First-principles data

Within r2SCAN meta-GGA, the Σ3 (110) twist grain boundary in CsCl-type NiAl (remark: not checked against measurements) is found to have a work of separation per unit area of 3.00 J/m2. an isolated pair of neutral Ru and Ag atoms (lowest electronic state found, spin-unrestricted) was studied in scalar-relativistic r2SCAN, where its 2M_S at R = 0.35 Å equals 5, its 2M_S at R = 0.4 Å equals 3, its 2M_S at R = 0.45 Å equals 3, its 2M_S at R = 0.7 Å equals 3, its 2M_S at R = 0.8 Å equals 3 and its 2M_S at R = 0.9 Å equals 3. The reaction C2H4(g) → C2H4* (addition to dangling bonds; one C atom bonds to each site) at the two atoms of one dimer (bare Si and bare Si) on Si(001) 2x1 (rest of the surface covered with Cl) (calculated in a cell of 2.36 square nanometers) was studied in HSE06-D3(BJ)//r2SCAN+rVV10 with a ωB97M-V cluster correction (remark: r2SCAN+rVV10 missed its lab check on barriers), where its activation energy Ea measured from the adsorbed state equals 0.15 eV, its relative energy of the TS (separated reactants = 0) equals -0.83 eV and its activation energy of the backward reaction equals 1.82 eV. Within ωB97X-D3(BJ), gaseous IrH(CH3O)(EtCp) is found to have a net dipole moment of 2.93 D. SiH2CH3* → SiHCH3* + H* on the Si-terminated NbSi2(10-12) surface was studied in RPBE//rev-vdW-DF2 (remark: not checked against measurements), where its ΔE of reaction with adsorbates at infinite separation equals -0.33 eV. Within ωB97M-V/SMD//B3LYP-D4, the second transition state in the aqueous cleavage of the Zn-O bond of Zn(OH)(H2O)2-OZn(OH)(H2O)2 (a cluster model of an oxide of In, Ga, Zn or Sn, such as IGZO or ITO) by oxalic acid (3 further explicit waters, etchant at 1 mol/L, a path on which the metal first binds the new group; at this point: Zn-O forms) is found to have a Wiberg index of the scissile Zn–O bond to the leaving group of 0.18, an IAO net charge q(Zn) of the central atom of 1.56 e and a leaving-oxygen IAO charge of -1.09 e. Within optB88-vdW//rev-vdW-DF2, the surface reaction CH2NC_ads → CHNC_ads + H_ads on single-crystal Mo(111) (remark: not checked against measurements) is found to have a ΔE of reaction with adsorbates at infinite separation of -0.30 eV. The reaction [C5H9O2]* + MoO2Cl2 → Cl* + [C5H9O2]MoO2Cl at a full inhibitor layer of pivalic acid (bound by tBuCOOH + NH2* → C5H9O2* + NH3; 3.4 per nm²) on a-Si3N4 surface bearing 4.3 NH2 groups and 4.3 NH groups per nm² (1.16 nm² supercell, gas pressure 10 Pa) was studied in transition-state theory on rev-vdW-DF2//r2SCAN+rVV10 (remark: not checked against measurements; a higher saddle may lie on the way; an unconfirmed saddle; its edge-sharing tetrahedra may be unusually reactive; one patch of a glass that a learned potential made; the slab has a lower form; with estimated vibrations), where its Ea(from adsorbed state, 400 °C) in the Arrhenius rate law equals 2.33 eV, its log10 of the rate constant from the adsorbed state in s⁻¹ at 400 °C equals -5.1 and its log10 of the reaction probability per impingement at T = 400 °C equals -20.5. The initial uptake of tetrakis(dimethylamido)hafnium after the inhibitor C6H6 (100 Pa; a layer with a one-molecule gap in each cell wherever it stays) on bare W(110) vs. amorphous Si3N4 (4.3 nm⁻² NH2, 4.3 nm⁻² NH) (precursor partial pressure 10 Pa) was studied in transition-state theory on r2SCAN+rVV10 (no better than guessing on published processes) (remark: this method missed its lab check on sticking probabilities; first steps on ideal surfaces, not a film's selectivity; one patch of a glass that a learned potential made; the slab has a lower form; this approach missed its lab check on selectivity; uptake on W(110) is rough), where its log10 of the relative uptake rate on W(110) versus Si3N4 at 150 °C equals -0.5, its log10 of the relative uptake rate on W(110) versus Si3N4 at 250 °C equals -0.8 and its log10 of the relative uptake rate on W(110) versus Si3N4 at 350 °C equals -0.7. The reaction SiH2Cl2(g) → SiHCl2* + H* (dissociative adsorption) at two neighbouring top atoms (bare Si and bare Si) on 4H-SiC(0001) that is otherwise covered with H (cell cross-section 0.98 nm² parallel to the surface) was studied in ωB97M-V//r2SCAN+rVV10 (remark: not checked against measurements; its electronic state is in doubt), where its reaction energy ΔE, separated reactants → product equals -3.28 eV. zinc blende AlN co-doped with 33.3% Zn and 16.7% V on the cation sites (σ = 0, single SQS configuration, Al24Zn16V8N48) was studied in r2SCAN+rVV10, where its mean Bader net atomic charge on aluminum equals 2.49 e, its mean Bader net atomic charge on vanadium equals 1.96 e, its mean Bader net atomic charge on zinc equals 1.10 e and its mean Bader net atomic charge on nitrogen equals -1.94 e. the AlHCl2···AlH2Cl product complex formed by gas-phase ligand exchange between AlCl3 and AlH3 (spin-zero state) was studied in ωB97X-D3(BJ), where its aluminum–chlorine distance for the bond that the reaction forms equals 2.30 Å and its MBO(Al–Cl) for the bond formed during the reaction equals 0.64. the surface reaction PtF(ads) + H(ads) → Pt(ads) + HF(ads) on Si-terminated PtSi(011) (b < a < c setting) was studied in r2SCAN+rVV10//rev-vdW-DF2 (remark: the same calculation in rev-vdW-DF2 missed its lab check), where its activation energy Ea (reference: reactants adsorbed separately) equals 1.55 eV. an O vacancy with 2 N in place of 2 O beside it near the interface of amorphous Al2O3 on amorphous InGaZnO4 (0.4 Å into the amorphous Al2O3 from interface 2) was studied in HISS (remark: one site in one model; a metastable level in HSE06; the defect moves or rebonds away from this site; includes a wider rearrangement of the stack; the same calculation in HSE06 missed its lab check), where its (+1/0) charge transition level above the VBM of amorphous InGaZnO4 equals 3.41 eV. Within LAK on r2SCAN geometries, an O atom (neighbours In at 2.15 Å (which has 5 O), In at 2.17 Å (5 O), In at 2.18 Å (5 O), In at 2.19 Å (6 O); 2.79 Å from the defect) at an O vacancy (charge +1; the missing O was bonded to 2 In, 1 Ga and 1 Zn; nearest metals Zn at 2.1 Å, In at 2.2 Å, In at 2.3 Å, Ga at 2.5 Å and In at 3.3 Å) in amorphous phase of In-Ga-Zn-O with 1:2:1 cation stoichiometry (remark: not checked against measurements; a learned potential made the glass; this form is never the stable one in HSE06) is found to have a ¹⁷O isotropic hfcc of -60.6 MHz, a smallest-magnitude principal component of the oxygen-17 hyperfine interaction of -52.7 MHz, a principal ¹⁷O hyperfine coupling constant of intermediate magnitude of -53.3 MHz and a principal ¹⁷O hyperfine coupling constant of largest magnitude of -75.8 MHz. the reactant complex of the gas-phase reaction HfCpCl3 + Si(O)(OSiH3)2 → Hf(OSiCl(OSiH3)2)CpCl2 (singlet; second reactant: a molecular model of a silanone, which is an Si=O; surface modeled: silica) was studied in PBE0-D3(BJ)//ωB97X-D3(BJ) (remark: not checked against measurements), where its enthalpy relative to the separated reactants at 298 K equals -97.0 kJ mol⁻¹. Within HSE06 hybrid DFT, a gallium atom occupying a hafnium lattice site in HfSiO4 (space group I4_1/amd) is found to have a r_min(Ga–O), charge state q = -3 of 2.29 Å and a Ga displacement from the ideal lattice site, charge state -3 of 0.00 Å. a freestanding (001)-oriented rutile TiO2 (P42/mnm) film 10 cation layers thick (in-plane lattice constants optimized, areas taken before relaxation, unpassivated) was studied in r2SCAN+rVV10 (remark: not checked against measurements), where its lower principal in-plane strain from the bulk's lattice (positive if tensile) equals -0.47 %, its higher principal in-plane strain from the bulk's lattice (positive if tensile) equals -0.38 % and its energy gained by relaxing the in-plane lattice equals 1.1 meV per cation. V_N near the Si3N4/Al0.25Ga0.75N interface on the polar faces of Al0.25Ga0.75N (5.3 Å into amorphous Si3N4 from interface 2 (N face, (000-1), of Al0.25Ga0.75N), site bonded to 3 Si) was studied in r2SCAN meta-GGA (remark: one site in one model; one charge is only metastable; includes a wider rearrangement of the stack; a lower state of another sort isn't counted; the same calculation in HSE06 missed its lab check), where its E(+1/0) − EV, with EV of Al0.25Ga0.75N equals 3.78 eV. Within PBE0-D3(BJ)//ωB97X-D3(BJ), the gas-phase dissociative electron attachment e⁻ + SeHEt → SeH + C2H5⁻ (remark: not checked against measurements) is found to have a thermochemical threshold Eth(0 K) of 2.97 eV. Within ωB97M-V/SMD//B3LYP-D4, HF attack on an InCl2(H2O)-PH2 cluster representing InP with In–P bond rupture in aqueous medium (microsolvated by 3 extra waters, 1 mol/L etchant, metal binds the entering ligand first) (remark: this method missed its lab check; the change with temperature is unreliable; the metal has fewer neighbors than in many solids, so may react far more easily than its film; the metal may hold too few waters; ωB97M-V's barriers on metals are below measured ones) is found to have a Gibbs free energy of activation ΔG‡ at 80 °C for the greatest climb from the reactants or any previously reached minimum of 76.6 kJ mol⁻¹ and a common logarithm of the transition-state theory (TST) rate per bond per second in 1 molar etchant at 80 °C of 1.5. interstitial H in a heterostructure of monoclinic ZrO2(010) between TiN(001) electrodes carrying 5.5 extra O per square nanometre (at interface 1, 2.0 Å away from the last atomic plane of the electrode, 9.2×10¹³ cm⁻²) was studied in LAK (remark: one site in one model; only its sign was checked against measurements), where its change in the barrier to electrons at the gate electrode (positive when the effective work function goes up) equals -0.10 eV. A Ga atom (bonded to 4 O; 3.18 Å from the defect) at interstitial H (charge -1; as a hydroxyl; nearest metals Ga at 2.4 Å, Zn at 2.6 Å, In at 2.8 Å, In at 2.9 Å and Ga at 3.2 Å) in amorphous phase of In-Ga-Zn-O with 1:4:1 cation stoichiometry was studied in r2SCAN meta-GGA (remark: not checked against measurements; a learned potential made the glass; metals trap two of the electrons, and in HSE06 such forms are almost never as stable as charge +1; without the cell's charged background, about 0.2 eV higher per unit of positive charge; with the core hole its sign may differ), where its initial-state Ga 1s core-level binding energy shift relative to the Ga average in the defect-free film equals -0.41 eV and its initial-state ΔBE(Ga 1s) vs. the same atom without the defect equals -0.10 eV. Within ωB97M-V without VV10//ωB97X-D3(BJ), gaseous Ti(allyl)Cl3 (name: (allyl)trichlorotitanium) is found to have a net dipole moment of 4.07 D.